DFT results

Calculations on a surface Si atom (bonded to 2 Ge, and to 2 O of the adsorbate; 4.3 Å below the adsorbate-free surface's top heavy atom) beside reacted O3 (split into 3 × O (on Si)) on Si0.5Ge0.5(100), with OH on each dimer's Si and H on its Ge, on alternate sides of the row (coverage 0.82 per nm²) with r²SCAN on r²SCAN+rVV10 geometries (remark: one random arrangement of the alloy; other products may be lower) yield an initial-state Bader charge of Si (no core hole) of 1.89 e and a q_Bader(Si) with the core hole (hole charge included) of 1.41 e.
Calculations on an O atom (neighbours In at 2.07 Å (which has 5 O), In at 2.09 Å (6 O), In at 2.12 Å (6 O)) in a-InGaZnO (In:Ga:Zn = 2:2:1) (defect-free, quenched sample 2) with DFT (r2SCAN) (remark: not checked against measurements; a learned potential made the glass) yield an O 1s binding energy shift in the initial-state approximation, relative to the O mean in the pristine film of -0.63 eV.
Calculations on the aqueous equilibrium [Al(NO3)(H2O)5]²⁺ ⇌ [Al(NO3)(OH)(H2O)4]⁺ + H⁺ (ligand, in any protonation state: nitrate) with ωB97M-V/SMD//B3LYP-D4 with 12 explicit outer waters plus a DLPNO-CCSD(T) correction found without them (remark: the same calculation in ωB97M-V/SMD missed its lab check; the method's mean absolute error on like measurements is 1.9 log units) yield a dissociation constant (pKa, 25 °C) of 5.4.
With rev-vdW-DF2//r²SCAN+rVV10, we obtain for the reaction MoF6 → MoF5* + F* at a full inhibitor layer of bis(dimethylamino)dimethylsilane (bound by SiMe2(NMe2)2 → SiC4H12N* + C2H6N*; 1.1 per nm²), less one molecule per cell, on bare TiN(100) (1.78 nm² cell) (remark: not checked against measurements) a reaction energy to the adsorbed products, relative to the separated reactants of -6.11 eV.
Calculations on the reaction Al(CH3)2ClF* → Al(CH3)2F* + Cl* on Al-terminated γ-TiAl(110) with r²SCAN+rVV10//rev-vdW-DF2 (remark: the same calculation in rev-vdW-DF2 missed its lab check; the slab's lower magnetic state isn't used) yield an ETS − EIS, with the adsorbed reactant as initial state of 0.52 eV.
Calculations on the dissociation of adsorbed CH₂OH into adsorbed HCHO and H on Mo(111) with r²SCAN+rVV10//rev-vdW-DF2 (remark: not checked against measurements) yield a reaction energy for separately adsorbed reactants and products of -0.98 eV.
Calculations on gaseous AlH(OiPr) (name: hydrido(isopropoxo)aluminium) with ωB97M-V without VV10//ωB97X-D3(BJ) yield a dipole moment of 1.32 D.
With ωB97M-V//r²SCAN+rVV10, we obtain for AlMe2Cl adsorbed on bare rutile SnO2(110) (coverage 0.78 per nm², intact) (remark: not checked against measurements; depends on the slab's thickness; counts from the monomer, though the vapour can be largely dimers; at best metastable, as a reacted form is lower in r2SCAN+rVV10) a binding energy to the surface (negative if bound) of -3.05 eV.
Calculations on a Cr-on-Si substitution in β-Si₃N₄ (charge -1, spin 3/2, about Cs symmetry, nucleus: Si with 4 N at 1.68 to 1.74 Å, 3.1 Å from the atom with the most spin) with r²SCAN on HSE06 geometries (remark: the isotropic part lacks core polarization) yield a ²⁹Si isotropic hyperfine coupling constant of -5.82 MHz and an anisotropic HF interaction constant b for ²⁹Si (defined by A∥ = a + 2b) of -0.58 MHz.
Calculations on the reaction B-N + NH3 → B-NH2 + H-N of one molecule with one B-N bond in a-SiBCN (8 at.% H, Si₂₈B₂₄N₅₄C₈H₁₀ supercell) (at one 1.44 Å bond picked as typical, with the attacked B bonded to 2 N and 1 C, and the leaving N to 2 B and 1 Si at angles of 98° and 129° to the bond) with r²SCAN+rVV10 (remark: barely checked against measurements; the glass is a bond-switching model; this glass's gap and easiest reactions may be those of defects; probably about 0.2 eV too low, to judge by coupled cluster on molecules; the attacked bond doesn't fully break) yield an energy of the activated complex relative to the free gas and the bare glass of 0.91 eV and a ΔE‡ relative to the molecule's lowest minimum beside the bond of 1.24 eV.
With harmonic transition-state theory on RPBE//rev-vdW-DF2, we obtain for the dissociation of adsorbed CH₂NH₂ into adsorbed CH₂ and NH₂ on Si-terminated ZrSi₂(021) (lattice parameters c < a < b) a log₁₀ of the forward rate constant kf (s⁻¹) at 200 °C of -3.7, a log₁₀ of the forward rate constant kf (s⁻¹) at 300 °C of -0.7, a log₁₀ of the forward rate constant kf (s⁻¹) at 400 °C of 1.4 and a log10(k_rev/s⁻¹) at 300 °C, per site at unit coverages of -8.7.
With DD-r²SCAN, we obtain for a F interstitial complexed with a H interstitial in monoclinic HfO₂ (net spin 1 μB at charge -1 and 0 μB at charge -2, in a metastable form at charge -2) (remark: one charge is never the lowest (negative U); the pair isn't bound at some charges; the host also self-traps holes; such values missed their lab check) a 0 K emission peak width (FWHM) for capture of a VBM hole by the -2 charge state of 0.48 eV.
With hybrid DFT (HSE06), we obtain for H_S in free-standing monolayer 1T-PtS₂ (remark: such sites, shapes and spins missed their lab check) a total magnetic moment (spin only) in charge state +1 of 0.0 μ_B, a dNN(H–Pt), q = +1 of 1.90 Å, a Bader charge of the H atom in charge state +1 of -0.17 e, a total magnetic moment (spin only) in charge state 0 of 1 μ_B, a dNN(H–Pt), q = 0 of 1.59 Å and a Bader charge of the H atom in charge state 0 of -0.07 e.
With r²SCAN+rVV10, we obtain for the reaction Ge-S + H2O → Ge-OH + H-S of one molecule with one Ge-S bond in amorphous-phase GeS₂ (at one 2.26 Å bond picked as typical, with the attacked Ge bonded to 4 S, and the leaving S to 2 Ge at an angle of 82° to the bond) (remark: not checked against measurements; a learned potential made the glass) an insertion energy of the intact molecule from the gas phase to a site beside the bond in the empty glass of -0.08 eV.
Calculations on carbon substituting for oxygen near the interface of amorphous SiO₂ on amorphous InGaZnO₄, model 2 (6.6 Å into the amorphous InGaZnO4 from interface 1) with hybrid DFT (HSE06) (remark: one site in one model; a metastable level; the glass itself may hold the carrier; this method missed its lab check) yield a (-1/-2) charge transition level above the VBM of amorphous InGaZnO₄ of 2.15 eV.
With LAK on r²SCAN geometries, we obtain for an O atom (bonded to 2 In, 1 Ga and 1 Zn; 2.71 Å from the defect) at an O vacancy holding one H (charge +1; as H on metal; the missing O was bonded to 1 In, 1 Ga and 1 Zn; nearest metals Ga at 1.7 Å, Zn at 2.1 Å, In at 2.1 Å, In at 3.6 Å and In at 3.8 Å) in amorphous In-Ga-Zn oxide (In:Ga:Zn = 2:1:1) (remark: such values missed their lab check; a learned potential made the glass) a ¹⁷O quadrupole coupling constant (C_Q) of -1.53 MHz.